| formula | space group | method | remark | energy of mixing from LiTaO3 and NaTaO3 in the R-3c structure [meV/atom] |
|---|---|---|---|---|
| NaLi3Ta4O12 | R32 | r2SCAN | doubtful: the cell and its end members may not have kept one structure | 11.61 |